Calculated properties

When the reaction HfCl4 → HfCl3* + Cl* at a full inhibitor layer of hexafluoroacetylacetone (enol) (bound by Hhfac → C5HO2F6* + ½ H2; 2.0 per nm²), less one molecule per cell, on bare W(110) surface (1.48 nm² supercell) is calculated with optB88-vdW//r2SCAN+rVV10 (remark: not checked against measurements), the apparent barrier (transition state vs. separated reactants) is -2.11 eV, the change in transition-state energy due to the inhibitor (inhibited − uninhibited, most favorable site on each) is 0.34 eV and the E(adsorbed products) − E(separated reactants) is -2.27 eV.
We ran ωB97M-V//r2SCAN+rVV10 on the reaction [CH3O3S]* + MoO2Cl2 → Cl* + [CH3O3S]MoO2Cl at a full inhibitor layer of methanesulfonic acid (bound by MeSO3H + OH* → CH3SO3* + H2O; 3.4 per nm²) on amorphous SiO2 with 4.1 OH/nm² (1.45 nm² supercell) (remark: not checked against measurements; an unconfirmed saddle; one patch of a glass that a learned potential made; the slab has a lower form) and found that its apparent barrier (transition state vs. separated reactants) is 0.81 eV and its transition-state energy relative to the adsorbed state is 1.49 eV.
We ran r2SCAN+rVV10 on the reaction Ru(tmm)(CO)3 → Ru(tmm)(CO)2* + CO* (Ru(tmm)(CO)3 = tricarbonyl(trimethylenemethane)ruthenium) at a full inhibitor layer of acetylacetone (enol) (bound by Hacac → C5H7O2* + ½ H2; 2.5 per nm²), less one molecule per cell, on bare Ru(0001) (1.57 nm² cell) (remark: not checked against measurements; the top may be a constrained point on the way into the layer) and found that its apparent barrier (transition state vs. separated reactants) is -0.16 eV and its change in transition-state energy due to the inhibitor (inhibited − uninhibited, most favorable site on each) is 3.78 eV.
When the reaction [C4H10O3Si]H* + HfCp(NMe2)3 → [C4H10O3Si]Hf(C5H5)(NMe2)2* + HNMe2 (HfCp(NMe2)3 = (cyclopentadienyl)tris(dimethylamido)hafnium) at a full inhibitor layer of butyltrihydroxysilane (bound by Si(nBu)(OH)3 + NH2* → SiC4H11O3* + NH3; 3.4 per nm²), less one molecule per cell, on NH2/NH-terminated amorphous Si3N4 (4.3 NH2/nm², 4.3 NH/nm²) (1.16 nm² supercell) is calculated with ωB97M-V//r2SCAN+rVV10 (remark: not checked against measurements; its edge-sharing tetrahedra may be unusually reactive; one patch of a glass that a learned potential made; the reference layer relaxed to a lower form; the slab has a lower form), the apparent barrier (transition state vs. separated reactants) is -1.16 eV, the transition-state energy relative to the adsorbed state is 0.07 eV, the E(adsorbed products) − E(separated reactants) is -2.14 eV and the overall reaction energy, separated reactants to separated products is -1.61 eV.
We ran HSE06-D3(BJ)//r2SCAN+rVV10 on the reaction MoCl5 → MoCl4* + Cl* at a full inhibitor layer of aniline (bound by aniline + OH* → C6H6N* + H2O; 4.5 per nm²) on amorphous Al2O3 with 7.2 OH/nm² (1.11 nm² supercell) (remark: not checked against measurements; a structure isn't fully relaxed; from a constrained structure, not a true saddle; one patch of a glass that a learned potential made; the slab has a lower form) and found that its apparent barrier (transition state vs. separated reactants) is 2.60 eV and its change in transition-state energy due to the inhibitor (inhibited − uninhibited, most favorable site on each) is 4.56 eV.
We ran rev-vdW-DF2//r2SCAN+rVV10 on the ligand transfer F* + BCl3 → Cl* + BFCl2, which hands Cl to a top Hf atom (originally bonded to 5 F and 3 O; already with 2 Cl in place of as many F; already 2.8 Å from its original site) on fluorinated monoclinic HfO2(-111), with 18.3 F per nm² (1.31 nm² cell) (remark: r2SCAN+rVV10 missed its lab check on barriers; a higher saddle may lie on the way; other bonds change too; the saddle covers only a later part of the step; the starting surface has a lower form; the surface is metastable, as it has a lower form) and found that its energy of the transition state relative to the isolated reactants is -0.32 eV.
We ran r2SCAN+rVV10 on the reaction [C2H5S]* + Ru(tmm)(CO)3 → [C2H5S]Ru(tmm)(CO)2* + CO (Ru(tmm)(CO)3 = tricarbonyl(trimethylenemethane)ruthenium) at a full inhibitor layer of ethanethiol (bound by EtSH → C2H5S* + ½ H2; 6.1 per nm²), less one molecule per cell, on bare Cu(111) surface (1.48 nm² supercell) (remark: not checked against measurements; from a constrained structure, not a true saddle) and found that its apparent barrier (transition state vs. separated reactants) is 1.52 eV and its transition-state energy relative to the adsorbed state is 2.05 eV.
We ran r2SCAN+rVV10 on the reaction Ru(tmm)(CO)3 → C7H5O3Ru* + H* (by C-H scission; Ru(tmm)(CO)3 = tricarbonyl(trimethylenemethane)ruthenium) on bare Mo(110) surface (1.12 nm² supercell) (remark: this method missed its lab check on barriers) and found that its apparent barrier (transition state vs. separated reactants) is -5.18 eV.